{"compound": "La3Ni3Ga intermetallic", "space_group": "#63", "method": "r2SCAN meta-GGA", "E_f [eV per atom]": -0.40}
{"compound": "tetragonal Ta2Si (211)/zinc-blende ZnTe (100)", "method": "r²SCAN+rVV10 with HSE06 band edges", "remark": "this method failed a lab check: a barrier's change between two metals on one substrate", "Schottky barrier to the conduction band [eV]": 1.63, "Schottky barrier to the valence band [eV]": 0.403}
{"compound": "CuPd(110) on LaAlO3(11−20) (rhombohedral perovskite structure)", "method": "r²SCAN+rVV10", "remark": "this method failed a lab check: a work of adhesion's change between two substrates", "interface separation energy [J m-2]": 1.41, "W_adh (upper limit 2 × metal surface energy) [J m-2]": 1.41, "contact angle θ [deg]": 106}
{"compound": "Ge/Ge0.28125Si0.71875 interface on a (001) Si0.375Ge0.625 substrate", "method": "HSE06 + SOC", "conduction band discontinuity ΔE_c (positive if higher in Ge0.28125Si0.71875) [eV]": -0.479, "valence band discontinuity ΔE_v (positive if higher in Ge) [eV]": 0.588, "calculated band gap E_g of Ge [eV]": 0.695, "calculated band gap E_g of Ge0.28125Si0.71875 [eV]": 0.804}
{"compound": "Zn3TeS2", "space_group": "Cc", "system": "(101) surface", "method": "r2SCAN meta-GGA", "surface energy γ [J m-2]": 0.41}
{"compound": "AlSb0.9375P0.0625/GaSb interface on a (001) GaSb substrate", "method": "HSE06 + SOC", "conduction band discontinuity ΔE_c (positive if higher in GaSb) [eV]": -0.402, "valence band discontinuity ΔE_v (positive if higher in AlSb0.9375P0.0625) [eV]": -0.500, "calculated band gap E_g of AlSb0.9375P0.0625 [eV]": 1.49, "calculated band gap E_g of GaSb [eV]": 0.589}
{"compound": "rhombohedral RbSmS2 (10-14)/hexagonal PrBr3 (10-10)", "method": "r²SCAN+rVV10", "work of separation per unit area [J m-2]": 0.357, "shortest interatomic distance across the interface [Å]": 2.91, "dipole-induced potential shift at the interface [eV]": -1.45}
{"compound": "C15 ScNi2 (111)/hexagonal K3P (0001)", "method": "r²SCAN+rVV10", "shortest interatomic distance across the interface [Å]": 2.49, "dipole-induced potential shift at the interface [eV]": 2.05}
{"compound": "tetragonal XeF2 (110)/tetragonal MgF2 (100)", "method": "r²SCAN+rVV10", "work of separation per unit area [J m-2]": 0.297, "shortest interatomic distance across the interface [Å]": 2.09, "dipole-induced potential shift at the interface [eV]": -1.38}
{"compound": "P63/mmc Co(0001) on Fm-3m ZrO2(111)", "method": "r²SCAN+rVV10 with HSE06 band edges", "remark": "this method failed a lab check: a barrier's change between two metals on one substrate", "Schottky barrier to the conduction band [eV]": 1.47, "Schottky barrier to the valence band [eV]": 3.53}
{"compound": "L10 MnPt (001)/cubic CsPbBr3 (100)", "method": "r²SCAN+rVV10", "remark": "this method failed a lab check: work of separation", "work of separation per unit area [J m-2]": 0.859}
{"compound": "Ir (111)/Ti-ended CaTiO3 (010)", "method": "r²SCAN+rVV10", "separation between the metal and substrate slabs [Å]": 2.08}